Computed values

Task: estimate the LDA result for tetragonal Ni₂ZrSi₂ (I4/mmm) (at 7.5 gigapascals).
Answer: density of electronic states g(E) within roughly 0.2 eV on either side of the Fermi level 0.562 states/eV per atom

Task: estimate the r2SCAN result for tetragonal PbTe₃ (P4/mmm).
Answer: formation energy from the elements -0.2 eV/atom

Task: estimate the N12 result for ZrRuTe (F-43m) (+0.8% uniaxial strain along [111]).
Answer: theoretical E_gap 1.1 eV

Task: estimate the r2SCAN result for monoclinic ordered Sc₀.₄In₀.₂Ga₀.₄N (C2/m).
Answer: electron effective mass m* 0.59 m0

Task: estimate the PBEsol+DMFT result for rhombohedral LaCoO₃ (lanthanum cobaltate) (R3̄c) (remark: doubtful: the run may have ended in a false, metastable or unconverged electronic or spin state).
Answer: largest persistent d-electron local moment in the paramagnet 0.900 μB and maximum instantaneous local moment of a d shell 1.344 μB

Q: What does HISS give for rhombohedral CsCl₃ (R3̄m)?
A: The elastic stiffness coefficient c33 is 34.59 GPa, the elastic stiffness coefficient c44 is 3.02 GPa, the Poisson's ratio ν_H in the Hill approximation is 0.292, the isotropic aggregate V_P is 2.357 km/s, the v_t (polycrystal) is 1.278 km/s and the θ_D^el is 132.6 K.

Task: estimate the PET-MAD-S 1.6 (machine-learned potential) result for rhombohedral ordered Ga₀.₇₅Al₀.₂₅P₀.₅As₀.₅ (R3m) (+2% biaxial strain parallel to (112̄0)).
Answer: mean atomic volume 22 Å³/atom

Q: What does r2SCAN give for tetragonal Zn₃BeS₄ (I4̄2m)?
A: The mean atomic volume is 18 Å³/atom.

Q: What does r2SCAN+SOC give for cubic FeLaF₆ (Fm3̄m) (-1.6% biaxial strain parallel to (110))?
A: The maximum atom-resolved spin moment is 4.297 μB and the largest orbital moment magnitude on any atom is 0.008 μB.

Q: What does r2SCAN+rVV10 give for monoclinic MoZnS₄ (P2/c)?
A: The formation energy from the elements is -0.5 eV/atom.

Q: What does PET-OMat-S (machine-learned potential) give for defect chalcopyrite CdAl2S4 (I-4)?
A: The formation energy from the elements is -1.0 eV/atom.

Q: What does PBEsol give for cubic ordered Sr₀.₅Ca₀.₅Au (Fm3̄m)?
A: The formation energy from the elements is -0.7 eV/atom.

Q: What does PET-MAD-S 1.6 (machine-learned potential) give for trigonal ordered Sn₀.₁₂₅Si₀.₈₇₅ (P3m1) (+3.6% biaxial strain parallel to (0001))?
A: The mean atomic volume is 23 Å³/atom.

Task: estimate the PET-OMat-S (machine-learned potential) result for rhombohedral ordered In₀.₅Al₀.₅N (R3̄m) (at 3 gigapascals).
Answer: mean atomic volume 11 Å³/atom

Task: estimate the SevenNet-0 (machine-learned potential) result for Ni6GeSi2 (P-62m).
Answer: G_VRH 42.91 GPa, E_Hill 119.4 GPa, elastic stiffness coefficient c11 244.1 GPa, elastic stiffness coefficient c12 169.1 GPa, elastic stiffness coefficient c13 164.7 GPa and elastic stiffness coefficient c33 190.3 GPa

Q: What does PBEsol give for tetragonal AlCuNi₂ (P4/mmm)?
A: The density of electronic states g(E) within roughly 0.2 eV on either side of the Fermi level is 0.262 states/eV per atom, the average band velocity magnitude at E_F is 4.327 10⁵ m/s, the G_VRH is 90.50 GPa, the E_Hill is 234.2 GPa, the elastic stiffness coefficient c11 is 276.6 GPa and the elastic stiffness coefficient c12 is 125.0 GPa.

Q: What does HSE06+D3(BJ) give for monoclinic VCl₂ (vanadous chloride) (C2/m)?
A: The theoretical E_gap is 4.1 eV.

Q: What does TASK give for monoclinic AuRbO₂ (C2/m) (keeping the KAuO₂ lattice)?
A: The onset energy of strong light absorption (abs. coeff. 10/μm) is 3.606 eV, the reflectance (589 nm) is 12.87 %, the index of refraction at 589 nm is 2.119, the optical constant k at λ = 589 nm is 0.002, the index of refraction at 193 nm is 1.305 and the optical constant k at λ = 193 nm is 0.822.

Q: What does rigid-ion Morse (force field) give for monoclinic MgSiO₃ (magnesium metasilicate) (C2/m) (+2.4% biaxial strain parallel to (001))?
A: The energy difference ΔE with respect to the unstrained lattice is 10.42 meV atom⁻¹ and the average in-plane normal stress (+ tensile, − compressive) is 6.502 GPa.

Task: estimate the PBEsol result for PbAl2Si2O8 (P-3).
Answer: electron effective mass m* 0.61 m0

Task: estimate the PBEsol result for HfSi3C4 (R3m).
Answer: electron effective mass m* 0.72 m0

Q: What does HISS give for triclinic GaAuTe₂ (P1) (remark: doubtful: it relaxed to a cell whose proportions differ from the given one's by over 8%)?
A: The mean atomic volume is 31 Å³/atom.

Q: What does PBEsol give for monoclinic ordered Cs₀.₅Rb₀.₅I₀.₂₅Br₀.₇₅ (Cm)?
A: The formation energy from the elements is -1.8 eV/atom.

Q: What does HSE06+D3 give for tetragonal GaSbSe₄ (P4̄2c) (remark: without LO-TO splitting)?
A: The highest optical phonon frequency at Γ is 300 cm^-1.